Simulation summary

Compound & Symmetry & System & Method & Result \\
\hline
Cd$_3$Zn$_5$Br$_{16}$ & P2$_1$/m & - & r2SCAN+rVV10 & calculated energy gap 3.45 eV \\
Cu2VTe2 & I-42d & (001) surface & r2SCAN+rVV10 & surface energy 0.57 J/m² \\
CdSbAs & I2$_1$2$_1$2$_1$ & - & HSE06 & calculated minimum direct band gap 1.18 eV \\
Hf5VC6 & C2/m & - & r2SCAN & density 11.81 g/cc; energy above the convex hull of competing phases 82 meV per atom; cohesion energy 7.77 eV per atom; density of states at the Fermi energy 0.23 per eV per atom \\
ZrOSe & P2$_1$3 & - & MPB, on r2SCAN with the gap of HSE06 & min. pitch of two adjacent waveguides operating at 532 nm 474 nm \\
Na$_3$Au$_5$S$_4$ & Ccc2 & - & HSE06 & calculated minimum direct band gap 3.07 eV \\
Ni$_2$GeSi & P2$_1$/m & - & r2SCAN, from the Fermi surface & ⟨ω$_p$⟩ 5.28 eV \\
Ti$_3$Mo$_4$C$_7$ & R$\bar{3}$m & spin-orbit: if heavy & r2SCAN & electrical resistivity of a square nanowire 8 nm wide at 300 K (r2SCAN, with any SOC correction) 74.9 μΩ-cm \\
LiAlGe & F-43m & (110) surface & r2SCAN & work function Φ 3.84 eV \\
MgW$_4$O$_{12}$ & P1 & - & r2SCAN+U & compression modulus 108 GPa \\
cesium trichlorogermanate (CsGeCl$_3$) & Cmc2$_1$ & - & AMSET (on r2SCAN's bands) & photodiode electron mobility μ$_n$ 16.2 cm2/V·s; μ$_p$ in the photodiode 44.1 cm2/V·s \\
FeTe & Cmme & double counting: fixed, bands: r2scan, kelvin: 600 & r2SCAN+DMFT at 600 K with a fixed double counting & change in resistivity ρ on lowering the assumed scattering rate from Γ to Γ/10 2 %; thermoelectric power factor S²σ of the paramagnetic phase at 600 K from DMFT 0.4 μW/(cm K²); κ$_{el}$ (DMFT, PM phase, T = 600 K) 3.1 W/m·K \\
As$_2$TeS$_2$ & C2 & - & at 0 K, r2SCAN+rVV10 & largest linear electro-optic coefficient at constant strain 11.36 pm/V; maximum clamped electro-optic figure of merit n³r 341.3 pm/V; n³r^S/ε in the optimum orientation (ε ∥ applied field) 24.84 pm/V \\
W$_3$MoB$_4$Se$_{11}$S & P$\bar{3}$m1 & - & r2SCAN+rVV10 & density 6.99 g/cc; energy above the convex hull of competing phases 20 meV per atom; cohesion energy 4.95 eV per atom \\
NaF$_3$ & P$\bar{3}$c1 & - & r2SCAN & heat of formation -1.45 eV per atom \\
NaMoO$_2$(BrO$_4$) & P2$_1$2$_1$2 & - & r2SCAN, static, by perturbation theory & powder-averaged static SHG coefficient 2.07 pm/V; maximum static SHG coefficient for parallel polarizations 2.83 pm/V \\
Be$_2$GeO$_4$ & R$\bar{3}$ & temperature: 300 & r2SCAN & κ$_L$,c(300 K) from DFT (r2SCAN) + phonon BTE 42.88 W/m·K; ratio of lattice thermal conductivity to coefficient of linear thermal expansion at 300 K (r2SCAN) 11.02 MW/m \\
As1 Ga1 Ir1 O3 Sr2 & P4/nmm & - & PBEsol & shear modulus G 62 GPa; elastic modulus (E) 154 GPa \\
(10$\bar{1}$1)-oriented SrLaY$_3$Ge$_3$O$_{13}$ surface & P6$_3$ & - & r2SCAN & surface energy 1.17 J/m² \\
Sc$_2$RhIr & Fm$\bar{3}$m & - & r2SCAN & r2SCAN electron-phonon resistivity at 300 K in the lowest-resistivity direction 4.60 μΩ-cm; ρ$_{max}$/ρ$_{min}$ over crystal directions in r2SCAN 1.00; electrical resistivity due to phonon scattering at 77 K, calculated with Ziman's formula and the r2SCAN functional 0.64 μΩ-cm; phonon-limited temperature coefficient of resistivity α (r2SCAN, 300 K) 0.376 % per K; electron momentum relaxation time at 300 K (Drude model) 74.5 fs; plasma energy ħω_p (r2SCAN) 3.78 eV \\
RaSnSeS$_2$ & Pnma & - & HSE06+D3 & heat of formation -1.28 eV per atom \\
(110)-oriented Tc$_5$BeSi$_2$ surface & I4/mcm & - & r2SCAN & work function Φ 4.61 eV \\
Gd$_2$ZnAs$_2$O & R$\bar{3}$m & gap: HSE06, wavelength: 248, period: 100, width: 30, height: 150 & r2SCAN with the gap of HSE06, with independent particles & index of refraction of the film at 248 nm 2.34; k$_{film}$(248 nm) 1.94 \\
VMn$_2$Co$_3$Ge$_3$ & Pnma & - & r2SCAN & density 7.89 g/cc; energy above the convex hull of competing phases 58 meV per atom; cohesion energy 4.33 eV per atom; density of states at the Fermi energy 0.39 per eV per atom \\
LuHfPbC & P63mc & - & PBEsol & compression modulus 113 GPa \\
NiPt$_3$S$_4$ & P4$_2$/m & - & r2SCAN & heat of formation -0.51 eV per atom \\
MgZn$_2$NF$_3$ & P4/mmm & - & r2SCAN & net magnetic moment μ 0.00 μB per atom \\
cubic pyrochlore calcium pyrotantalate & - & - & HSE06 & calculated minimum direct band gap 3.85 eV; calculated energy gap including spin-orbit interaction 3.80 eV; density 6.48 g/cc; energy above the convex hull of competing phases 14 meV per atom \\
KNbTe$_2$ & R3m & - & r2SCAN & r2SCAN electronic dielectric constant 12.83 \\
HfAl$_4$C$_4$ & R3m & - & HSE06 & calculated energy gap 0.00 eV \\
Li2BaW2O8 & P21/c & - & r2SCAN & net magnetic moment μ 0.00 μB per atom \\
Rb$_2$KBa$_2$W$_2$O$_8$(AsO$_4$) & P$\bar{1}$ & - & r2SCAN0 & volume 20.5 Å³/atom \\